| formula | case | theory | remark | result |
|---|---|---|---|---|
| nitrogen at the coincidence-lattice interface between the (111) face of Ir and the (001) face of TiN | one solute atom per 1.02 nm², matched at 16:11 surface cells, rotated by 4.3°, TiN strained by 3.6% and 0.3% | r2SCAN meta-GGA | not checked against measurements; an idealized interface, with no sites tried inside the TiN | segregation energy at the most stable site, relative to an interstitial site in bulk Ir (negative = favorable segregation) -1.98 eV |
| H in the symmetric tilt Σ3(112)/[1-10] GB of fcc Ir | most stable interstitial site, one solute atom per 0.72 nm² | r2SCAN meta-GGA | this method missed its lab check | solute binding energy relative to an interstitial site in bulk Ir, negative if bound -0.71 eV |
| interfacial C at coincident Ir(111)/w-AlN(000-1) (N-terminated) | one solute atom per 0.77 nm², matched at 4:3 surface cells, rotated by 30°, AlN strained by 1% and 1% | RPBE | not checked against measurements; an idealized interface, with no sites tried inside the AlN | segregation energy at the most stable site, relative to an interstitial site in bulk Ir (negative = favorable segregation) -1.45 eV |
| B at the coincidence interface of Ir(111) with bcc Ta(110) | one solute atom per 0.77 nm², matched at 6:5 surface cells, rotated by 19.5°, Ta strained by 0.8% and -1.3% | r2SCAN meta-GGA | not checked against measurements; an idealized interface, with no sites tried inside the Ta | segregation energy at the most stable site, relative to an interstitial site in bulk Ir (negative = favorable segregation) -0.62 eV |